Simulation summary

formula & space group & system & theory & remark & result \\
\hline
Rb2Ca2AsSb & P4mm, No. 99 & neutral As antisite on the Sb site, (001) biaxial strain ε = +1.5%, 24-atom cell, relative to the pure elements & PBE+D3 & doubtful: it includes the strain energy of another functional's geometry & energy of formation -0.3 eV \\
MgZnO2 & R-3m, No. 166 & neutral Mg monovacancy, 28-atom supercell, referenced to the pure elements & MACE-MPA-0+D3(BJ) (machine-learned potential) & - & energy of formation 6.5 eV \\
WMoO6 & Pm, No. 6 & nanosheet, 1 layer thick & DFT-PBEsol & doubtful & CBM depth below vacuum 7.6 eV \\
MgTe & P6_3mc, No. 186 & (10-10) surface plane, t_film = 4.0 Å & SevenNet-l3i5 (machine-learned potential) & - & γ_surf 0.2 J/m² \\
CuAgZn4In2Se8 & Amm2 & - & DFT-PBEsol & - & calculated band gap 0.3 eV \\
WMo & Cmmm, No. 65 & (010) surface plane, t_film = 4.5 Å & DFT-PBE & - & work function φ 4.5 eV \\
Ta2NbCN2 & Amm2, No. 38 & (010) surface plane, t_film = 18.5 Å & DFT-PBEsol & doubtful: it includes the strain energy of another functional's geometry & γ_surf 3.6 J/m² \\
Ga2O3 & - & (100) film, about 12 Å thick, with Al for the outermost Ga & RPBE+D3 & - & IP 6.6 eV \\
Ga3AsSb2 & P3m1, No. 156 & neutral As monovacancy, supercell size: 24 atoms & DFT-PBE & doubtful & D(E) averaged from about 0.4 eV below to about 0.4 eV above EF 0.172 states/eV per atom \\
1T-HfS2 & P-3m1 & - & PBE+D3(BJ) & - & calculated minimum direct band gap 1.801 eV \\
HfTi2VO8 & Cm, No. 8 & - & DFT-PBE & - & maximum local spin moment 0.928 Bohr magnetons; ΔE_mix vs. Cm Ti3VO8 and Cm Hf3VO8 10.13 meV atom⁻¹ \\
HfSi3O8 & Immm, No. 71 & - & DFT (LDA) & doubtful: it includes the strain energy of another functional's geometry & ΔE_mix vs. P42/mnm HfO2 and P42/mnm SiO2 159.1 meV atom⁻¹ \\
SnGeO4 & Cmmm, No. 65 & (010) surface plane, t_film = 13.1 Å & DFT-PBE & doubtful: it includes the strain energy of another functional's geometry & γ_surf 0.9 J/m² \\
Sr2InSbN4 & C2/m, No. 12 & (100) surface plane, t_film = 11.6 Å & DFT-PBE & - & γ_surf 1.6 J/m² \\
NaCd3 & Fm-3m, No. 225 & - & r²SCAN+D4 & - & D(E) averaged from about 0.4 eV below to about 0.4 eV above EF 0.291 states/eV per atom \\
Ni6CdHg2Pb3 & P-6m2, No. 187 & - & PET-OMat-S (machine-learned potential) & - & isotropic shear modulus μ (Hill approximation) 36.71 GPa; E_VRH 97.11 GPa; elastic constant C11 157.1 GPa; elastic constant C12 76.42 GPa; elastic constant C13 55.39 GPa; elastic constant C33 138.2 GPa \\
Sn5Ge3 & P-43m, No. 215 & - & DFT-PBEsol & doubtful: it includes the strain energy of another functional's geometry & alloy formation energy referenced to the Fd-3m phases of germanium and tin 38.62 meV atom⁻¹ \\
Co3NiSi8 & Pm-3m, No. 221 & Cu substitutional on Co, 1 in every 6 substituted & DFT-PBEsol & - & D(E) averaged from about 0.4 eV below to about 0.4 eV above EF 0.201 states/eV per atom \\
Sb2SeTe2 & R-3m, No. 166 & nanosheet, 1 layer thick & DFT-HSE06 & doubtful & IP 5.1 eV \\
2H-PbI2 & P-3m1, No. 164 & nanosheet, 1 layer thick & r²SCAN+rVV10 & - & IP 6.6 eV \\
BaSrHf2O6 & I-42m, No. 121 & - & MACE-MPA-0 (machine-learned potential) & without LO-TO splitting & highest phonon wavenumber at q = 0 (without LO–TO splitting) 769 1/cm \\
Zr3Ti3NiAl2 & Amm2 & - & DFT (LDA) & - & formation enthalpy -0.3 eV atom⁻¹ \\
InAl2N3 & P3m1, No. 156 & (11-20) surface plane, t_film = 9.8 Å & DFT-PBE & - & CBM depth below vacuum 4.1 eV \\
CrOCl & Pmmn, No. 59 & nanosheet, layer count 2 & r²SCAN+rVV10 & - & IP 6.4 eV \\